Computed values

formula & case & theory & remark & 1-sigma scatter of the In 3d core-electron binding energy shift (ΔCEBE) across 28 sites where the atom concerned is indium [eV] \\
\hline
amorphous InGaZnO4 (cooled at 3 K/ps) & metal with a share of the trapped electrons at interstitial H (charge -1; with two electrons trapped on metals) & LAK ΔSCF on r2SCAN geometries & not checked against measurements; a learned potential made the glass; some sites may ionize in a larger cell; some sites aren't minima in HSE06; most sites include a lasting rearrangement of the glass; most sites are probably less stable than at charge +1 & 0.34 \\